Computed values

crystal & symmetry & method & result \\
\hline
NH$_4$Ni(HCO$_2$)Cl$_2$ & C2/c & r²SCAN+U+rVV10 & electron DOS effective mass 7.9 m_e; effective density of states in the conduction band at 300 K 5.5e+20 per cm³; separation between the lowest conduction band and the next one of the same spin 0.00 eV; energy separation to the opposite-spin conduction band minimum 1.44 eV; hole eff. mass 1.7 m_e; hole density-of-states effective mass 1.6 m_e \\
C$_6$H$_{12}$CuN$_6$O$_{10}$ & P-1 & r²SCAN+rVV10 & electron DOS effective mass 14 m_e; effective density of states in the conduction band at 300 K 1.3e+21 per cm³; separation between the lowest conduction band and the next one of the same spin 2.05 eV; energy separation to the opposite-spin conduction band minimum 2.08 eV; hole eff. mass 30 m_e; hole density-of-states effective mass 12 m_e \\
Ag$_2$Zn$_2$Cl$_7$ & C2/m & r²SCAN+rVV10 & electron DOS effective mass 3.1 m_e; effective density of states in the conduction band at 300 K 1.4e+20 per cm³; separation between the lowest conduction band and the next one of the same spin 3.71 eV; hole eff. mass 3.9 m_e; hole density-of-states effective mass 6.7 m_e; effective density of states in the valence band at 300 K 4.4e+20 per cm³ \\
Rb$_3$CeY$_2$S$_6$ & C2/m & r²SCAN+rVV10 & electron DOS effective mass 1.0 m_e; effective density of states in the conduction band at 300 K 2.6e+19 per cm³; separation between the lowest conduction band and the next one of the same spin 0.16 eV; energy separation to the opposite-spin conduction band minimum 0.06 eV; hole density-of-states effective mass 20 m_e; effective density of states in the valence band at 300 K 2.3e+21 per cm³ \\